Relaxed structures from a DFT study of these cases:
- H2 adsorbed on a full inhibitor layer of CF3COOH (bound by CF3COOH → C2O2F3* + ½ H2; 5.6 per nm²) on bare TiN(100)
- the reaction C2F3O2* + H2 → CF3COOH + H* at a full inhibitor layer of CF3COOH (bound by CF3COOH → C2O2F3* + ½ H2; 5.6 per nm²) on bare TiN(100)

They can include metastable forms and reference structures, such as a clean host or a free molecule. Learned potentials proposed many of the starting structures, and made any amorphous part.

A slab (C18F27HN80O18Ti80), relaxed in r2SCAN+rVV10 with the first 80 atoms held:
224
Lattice="13.3585 0 0 0 13.3585 0 0 0 27.5" pbc="T T F"
N 0 0 6
N 6.679 0 6
Ti 4.676 0.668 6
Ti 11.355 0.668 6
N 2.672 1.336 6
N 9.351 1.336 6
Ti 0.668 2.004 6
Ti 7.347 2.004 6
N 5.343 2.672 6
N 12.023 2.672 6
Ti 3.34 3.34 6
Ti 10.019 3.34 6
N 1.336 4.008 6
N 8.015 4.008 6
Ti 6.011 4.676 6
Ti 12.691 4.676 6
N 4.008 5.343 6
N 10.687 5.343 6
Ti 2.004 6.011 6
Ti 8.683 6.011 6
N 0 6.679 6
N 6.679 6.679 6
Ti 4.676 7.347 6
Ti 11.355 7.347 6
N 2.672 8.015 6
N 9.351 8.015 6
Ti 0.668 8.683 6
Ti 7.347 8.683 6
N 5.343 9.351 6
N 12.023 9.351 6
Ti 3.34 10.019 6
Ti 10.019 10.019 6
N 1.336 10.687 6
N 8.015 10.687 6
Ti 6.011 11.355 6
Ti 12.691 11.355 6
N 4.008 12.023 6
N 10.687 12.023 6
Ti 2.004 12.691 6
Ti 8.683 12.691 6
Ti 0 0 8.112
Ti 6.679 0 8.112
N 4.676 0.668 8.112
N 11.355 0.668 8.112
Ti 2.672 1.336 8.112
Ti 9.351 1.336 8.112
N 0.668 2.004 8.112
N 7.347 2.004 8.112
Ti 5.343 2.672 8.112
Ti 12.023 2.672 8.112
N 3.34 3.34 8.112
N 10.019 3.34 8.112
Ti 1.336 4.008 8.112
Ti 8.015 4.008 8.112
N 6.011 4.676 8.112
N 12.691 4.676 8.112
Ti 4.008 5.343 8.112
Ti 10.687 5.343 8.112
N 2.004 6.011 8.112
N 8.683 6.011 8.112
Ti 0 6.679 8.112
Ti 6.679 6.679 8.112
N 4.676 7.347 8.112
N 11.355 7.347 8.112
Ti 2.672 8.015 8.112
Ti 9.351 8.015 8.112
N 0.668 8.683 8.112
N 7.347 8.683 8.112
Ti 5.343 9.351 8.112
Ti 12.023 9.351 8.112
N 3.34 10.019 8.112
N 10.019 10.019 8.112
Ti 1.336 10.687 8.112
Ti 8.015 10.687 8.112
N 6.011 11.355 8.112
N 12.691 11.355 8.112
Ti 4.008 12.023 8.112
Ti 10.687 12.023 8.112
N 2.004 12.691 8.112
N 8.683 12.691 8.112
N 6.68 0.001 10.221
Ti 4.69 0.671 10.228
Ti 11.352 0.663 10.225
Ti 0.672 2.007 10.234
Ti 7.335 1.993 10.229
Ti 3.333 3.333 10.234
Ti 10.019 3.336 10.232
Ti 6.02 4.681 10.234
Ti 12.688 4.668 10.227
Ti 2.008 6.01 10.22
Ti 8.678 6.009 10.231
N 0 6.678 10.247
Ti 4.674 7.344 10.219
Ti 11.354 7.349 10.223
N 2.67 8.018 10.248
Ti 0.658 8.686 10.221
Ti 7.347 8.663 10.222
N 5.347 9.354 10.245
Ti 3.345 10.022 10.216
Ti 10.034 10.01 10.222
N 8.016 10.687 10.24
Ti 6.002 11.374 10.216
Ti 12.695 11.359 10.225
N 4.005 12.027 10.249
Ti 2.004 12.693 10.229
Ti 8.678 12.712 10.222
N 0.001 0.002 10.256
N 2.674 1.334 10.271
N 9.349 1.34 10.256
N 5.341 2.678 10.27
N 12.024 2.668 10.264
N 1.335 4.009 10.265
N 8.016 4.004 10.268
N 4.009 5.339 10.252
N 10.685 5.342 10.256
N 6.678 6.677 10.264
N 9.351 8.012 10.258
N 12.024 9.354 10.255
N 1.338 10.687 10.258
N 10.684 12.021 10.255
Ti 8.012 10.689 12.224
N 4.693 0.681 12.285
N 11.331 0.652 12.295
N 0.695 2.014 12.304
N 7.325 1.999 12.288
N 3.315 3.329 12.306
N 10.043 3.349 12.303
N 6.034 4.69 12.307
N 12.668 4.664 12.296
N 2.023 6.026 12.285
N 8.659 5.999 12.302
Ti 0 6.697 12.343
N 4.655 7.343 12.29
N 11.374 7.361 12.291
Ti 2.678 8.016 12.349
N 0.647 8.675 12.29
N 7.372 8.697 12.296
Ti 5.343 9.36 12.343
N 3.364 10.031 12.282
N 9.992 10.005 12.3
N 6.018 11.354 12.328
N 12.712 11.363 12.297
N 1.983 12.678 12.297
N 8.681 12.682 12.342
Ti 2.674 1.323 12.398
Ti 9.351 1.327 12.37
Ti 5.339 2.684 12.396
Ti 12.022 2.659 12.382
Ti 1.33 4.022 12.385
Ti 8.021 4.005 12.389
Ti 10.695 5.337 12.36
Ti 4.006 5.351 12.355
Ti 6.668 6.698 12.387
Ti 9.359 8.006 12.373
Ti 12.013 9.364 12.372
Ti 1.343 10.678 12.371
Ti 4.016 12.013 12.356
Ti 10.676 12.019 12.363
Ti 13.356 13.348 12.363
Ti 6.681 13.357 12.439
H 6.644 0.034 14.16
O 0.117 6.418 14.346
O 5.504 9.114 14.345
O 3.878 12.28 14.347
O 13.242 0.305 14.374
O 2.935 0.963 14.433
O 9.207 1.628 14.365
O 12.241 2.322 14.412
O 5.139 3.062 14.418
O 8.156 3.619 14.424
O 1.119 4.402 14.419
O 4.122 5.071 14.362
O 10.512 5.63 14.375
O 6.473 7.083 14.436
O 9.496 7.641 14.409
O 2.53 8.31 14.361
O 11.863 9.704 14.405
O 1.522 10.325 14.4
O 10.832 11.708 14.375
C 12.82 1.342 14.942
C 8.631 2.58 14.945
C 4.595 4.063 14.943
C 0.554 5.398 14.932
C 9.929 6.587 14.938
C 6.021 8.137 14.942
C 2.019 9.304 14.933
C 11.372 10.726 14.942
C 3.505 13.321 14.938
C 3.863 0.023 16.444
C 9.631 6.403 16.445
C 13.133 1.449 16.455
C 8.448 2.368 16.467
C 4.429 4.045 16.481
C 0.298 5.356 16.457
C 6.179 8.347 16.468
C 1.953 9.233 16.476
C 11.488 10.823 16.48
F 4.822 0.938 16.614
F 7.399 1.558 16.645
F 0.848 2.24 16.591
F 8.325 6.131 16.567
F 12.749 4.411 16.707
F 7.437 8.774 16.687
F 3.412 3.23 16.785
F 0.696 8.958 16.835
F 12.73 11.217 16.778
F 4.15 5.259 16.944
F 13.172 6.515 16.894
F 2.741 8.268 16.946
F 5.346 9.285 16.909
F 4.326 12.212 16.871
F 0.064 0.264 16.974
F 9.523 1.781 16.988
F 10.322 5.393 16.957
F 2.309 10.394 17.02
F 10.63 11.714 16.97
F 12.115 1.969 17.13
F 8.227 3.507 17.108
F 5.532 3.603 17.076
F 1.413 5.077 17.125
F 9.902 7.504 17.136
F 11.266 9.646 17.055
F 2.805 0.363 17.178
F 5.975 7.231 17.153
